DFT results

At the HSE06 level, interstitial O in amorphous InGaZnO4 (cooled at 270 K/ps) (at a site where it rests at charge 0 as a peroxide ion, with O bonded to Ga at 1.90 Å, Ga at 2.04 Å, and O bonded to In at 2.31 Å, Zn at 2.31 Å, In at 2.63 Å) (remark: a learned potential made the glass; not checked against measurements, and a related check on crystals missed; a single hole may be bound too weakly; one site in one model) shows a trap depth E$_{c}$ − E$_{t}$ (-/0) of 0.34 eV, a trap depth E$_{c}$ − E$_{t}$ (2-/-) of 1.51 eV, a trap level E$_{t}$ − E$_{v}$ (-/0) of 2.10 eV and a trap level E$_{t}$ − E$_{v}$ (2-/-) of 0.93 eV.

At the RPBE level, a substitutional Al atom (AlNi) in fcc Ni (remark: this method missed its lab check) shows a ΔE^f (hydrostatic, ΔV/V$_{0}$ = -1.5%) of 28 meV, a ΔE^f (hydrostatic, ΔV/V$_{0}$ = +1.5%) of -28 meV, a strain-induced change in formation energy, (111) biaxial strain of -2% of 55 meV, a strain-induced change in formation energy, (111) biaxial strain of +2% of -51 meV, a change in defect formation energy at -1% strain under uniaxial stress along [100] of 5 meV and a change in defect formation energy at +1% strain under uniaxial stress along [100] of -6 meV.

At the PBE0-D3(BJ)//ωB97X-D3(BJ) level, gas-phase SiCl$_{2}$(AsH$_{3}$) fragmentation yielding SiCl$_{2}$ and AsH$_{3}$ (remark: not checked against measurements) shows a bond dissociation energy at 0 K of 0.33 eV.

According to r2SCAN on r2SCAN+rVV10 geometries, a free-standing Hf$_{0.5}$Zr$_{0.5}$O$_{2}$ slab (parent phase: monoclinic P21/c, orientation: (001), cation layers: 6) (alternating Hf and Zr planes, in-plane lattice parameters relaxed, as-cut areas used, clean surfaces) (remark: not checked against measurements; the film left that phase as it relaxed, and what it became depends on the search) has a surface excess energy per unit area relative to the parent crystal, averaged over both sides of 1.202 J m⁻², an energy difference E − E$_{m}$ (m: bulk monoclinic P21/c phase) of 333.0 meV per cation and an abs(E$_{vac}$(top face) − E$_{vac}$(bottom face)) of 0.00 eV.

At the ωB97X-D3(BJ) level, gaseous InMe(vinyl) (name: methyl(vinyl)indium) shows a zero-point energy E$_{ZP}$ of 2.076 eV.

At the r²SCAN level, CsCl-type RuAl(110) with 8.0 C atoms/nm², randomly deposited and annealed (mean over 2 configurations, 101 Å² surface unit cell) shows an average Al–C bond length between deposited atoms and the substrate of 2.13 Å and an average Ru–C bond length between deposited atoms and the substrate of 1.96 Å.

According to LDA, ZnO (wurtzite), Mg content 16.7% of cation sites ((0001) film, in-plane biaxial strain +3%, a single quasi-random Zn$_{40}$Mg$_{8}$O$_{48}$ configuration) (remark: the same calculation in r2SCAN+rVV10 missed its lab check) has a high-frequency dielectric constant perpendicular to the c axis of 4.49 and an electronic dielectric constant along [0001] of 4.51.

According to RPBE on r2SCAN+rVV10 geometries, one Pd atom on defective free-standing monolayer 1H-MoS$_{2}$ (a single V_S in the upper face) under 2% biaxial tension (remark: the same calculation in r2SCAN+rVV10 missed its lab check) has a binding energy at the most stable site, relative to the free atom (positive = bound) of 3.37 eV, a saddle-point energy for permeation relative to the free atom of 1.76 eV, an energy at the most stable site relative to an adatom on the pristine sheet of -1.73 eV and an energy difference between the penetration transition state and an adatom on the pristine sheet, positive if the transition state is higher of 3.40 eV.

According to ωB97M-V//ωB97X-D3(BJ), gaseous CF3OCF3 (name: bis(trifluoromethyl) ether) has an O 2p weight in the excess-electron MO of the fragmented anion of 50 %, a F 2p weight in the excess-electron MO of the fragmented anion of 19 %, a C 2p weight in the excess-electron MO of the fragmented anion of 16 %, a C 2s weight in the excess-electron MO of the fragmented anion of 10 %, a portion of the attached electron's MO in the fragmented anion not spanned by the occupied free-atom shells of 4 % and a ⟨r²⟩^(1/2) of the extra electron's orbital in the dissociated anion of 1.7 Å.

According to r2SCAN+rVV10, the reaction O-[C3H9Si]* + Hf(MeCp)2Me(OMe) → O-Hf(MeCp)2(OMe)* + [C3H9Si]Me (Hf(MeCp)2Me(OMe) = methoxo(methyl)bis(methylcyclopentadienyl)hafnium) at a full inhibitor layer of (dimethylamino)trimethylsilane (bound by SiMe3(NMe2) + H* → SiC3H9* + C2H7N; 2.8 per nm²), less one molecule per cell, on a-SiO$_{2}$ slab with 4.1 surface OH per nm² (supercell area of 1.45 nm²) (remark: not checked against measurements; a spectator ligand has slipped on or left its metal; one patch of a glass that a learned potential made; the slab has a lower form) has a ΔE, separated reactants → adsorbed products of 0.50 eV.

At the PBEsol on HSE06 geometries level, a vacant O site (VO) in rutile O$_{2}$Sn (+1 charge state, S = 1/2, near-C2v symmetry) shows a sum of O atomic spin populations of 0.54 electrons and a sum of Sn atomic spin populations of 0.46 electrons.

According to transition-state theory on CCSD(T)//PBE0-D3(BJ) with Lindemann falloff, the gas-phase reaction SiHBr3 → SiBr2 + HBr (remark: the same calculation in ωB97M-V missed its lab check on main-group rates) has a log10(k$_{uni}$/s⁻¹) at 300 °C, 100 Pa N$_{2}$ buffer gas of -9.8.

According to HSE06, a substitutional Pt impurity at the Ga site (PtGa) in zinc-blende AsGa (total magnetic moment 1 μB for q = 0 and 0 μB for q = -1) (remark: the spin is unsure) has a total mass-weighted distortion ΔQ (0/-1) of 3.99 amu^½ Å and a maximum ionic displacement between the 0 and -1 charge states of 0.18 Å.

According to CCSD(T)//PBE0-D3(BJ), the gas-phase reaction Ge(NMe2) → Ge + NMe2 (remark: not checked against measurements) has a bond dissociation enthalpy at 298 K of 309.0 kJ/mol.

According to r2SCAN+rVV10, wurtzite Al$_{0.75}$Sc$_{0.25}$N with 2.08% Mg on the cation sublattice and 2.08% O on the anion sublattice (zero stress, one Al$_{35}$Sc$_{12}$MgN$_{47}$O special quasirandom structure (SQS)) has an ECN(N) of 3.8, an average length of bonds to N of 1.931 Å, an ECN(O) of 3.6 and an average length of bonds to O of 1.966 Å.

According to r2SCAN-D4//ωB97X-D3(BJ), dissociative electron attachment to gas-phase SO$_{2}$I$_{2}$ yielding SOI$_{2}$⁻ + O (remark: not checked against measurements) has a thermodynamic energy threshold E$_{thr}$ at 0 K of 1.08 eV.

According to HSE06 on r2SCAN+rVV10 geometries, Gd/Nb co-substituted Pca2₁ ZrO$_{2}$ (Gd on 6.25% of cation sites, Nb on 6.25% of cation sites) (σ = 0, Zr$_{28}$Gd$_{2}$Nb$_{2}$O$_{64}$ SQS (one configuration), homogeneous P reversal through Pbcm, O anions traversing the metal planes) (remark: 4f levels left out) has a calculated band gap E$_{g}$ (at the transition state) of 4.75 eV.

According to optB88-vdW//rev-vdW-DF2, NH$_{2}$NH adsorbed on Cl-precovered Rh(111) with 6.0 Cl atoms per nm² (A = 1.01 nm²) (remark: the same calculation in rev-vdW-DF2 missed its lab check on clean surfaces) has a formation energy (reference species: NH$_{3}$(g), H$_{2}$(g)) of 0.65 eV and a weakening of adsorption relative to the clean surface (positive if weaker) of 0.18 eV.

At the GGA-PBEsol level, polar o-Hf$_{0.5}$Zr$_{0.5}$O$_{2}$ with 6.25% of the cations replaced by Sr and 3.12% of the O sites left vacant as compensation (single-domain (001) epitaxial film at -2% in-plane biaxial strain, single Hf$_{15}$Zr$_{15}$Sr$_{2}$O$_{62}$ SQS, 1 ∥ long axis, 3 ∥ polarization defined relative to the fluorite phase) (remark: not checked against measurements; functionals disagree widely) shows an e$_{33}$ of -0.93 C/m².

According to transition-state theory with Eckart tunneling on ωB97M-V//ωB97X-D3(BJ), the gas-phase ligand exchange SiH3N(CH3)2 + Al(C2H5)3 → SiH3CH2CH3 + Al(N(CH3)2)(C2H5)2 (remark: not checked against measurements; overstated, as the saddle lies below the reactants) has a log10 of the bimolecular rate constant in cm³/(molecule·s) at 100 °C (high-pressure limit) of -17.9, a log10 of the bimolecular rate constant in cm³/(molecule·s) at 200 °C (high-pressure limit) of -17.6, a log10 of the bimolecular rate constant in cm³/(molecule·s) at 300 °C (high-pressure limit) of -17.4 and a log10 of the bimolecular rate constant in cm³/(molecule·s) at 400 °C (high-pressure limit) of -17.2.

At the r2SCAN+rVV10 level, SiF$_{4}$ on 1 ML fcc-site H preadsorbed on Ru(0001) (molecular adsorption, coverage 0.99 nm⁻²) shows a minimum nonbonded F(ads)···Ru(surf) distance of 3.57 Å and a largest-magnitude change in Si-F bond length on adsorption (signed) of 0.002 Å.

At the HSE06-D3(BJ)//r2SCAN+rVV10 level, a neutral Sb atom on Si's site in H/Si(001)-(2×1) surface subjected to −3.0% in-plane biaxial strain (simulation cell of area 2.22 nm²) (remark: r2SCAN+rVV10 missed its lab check; a state is metallic, and so sensitive to the k-mesh; its electronic state is in doubt) shows a segregation energy from the ninth atomic layer to the sixth atomic layer (negative if favourable) of 0.01 eV and a segregation energy from the ninth atomic layer to the top atomic layer, with that site's H gone to the gas as ½ H2 (negative if favourable) of -1.26 eV.

At the LAK on r2SCAN geometries level, an O atom (bonded to 4 In at 2.09 to 2.34 Å) in amorphous In2O3 (defect-free, quenched sample 1) (remark: such values missed their lab check; a learned potential made the glass) shows a nuclear quadrupole coupling constant C_Q of ¹⁷O of 1.62 MHz.

At the RPBE level, YRh2Si2 [I4/mmm] (remark: not checked against measurements) shows a dimensionless electron–phonon coupling λ$_{el}$-ph of 0.323, a transport electron-phonon coupling constant λ$_{tr}$ along a of 0.349, a c-axis transport electron–phonon coupling constant of 0.331 and an Allen-Dynes logarithmic average phonon frequency of 22.3 meV.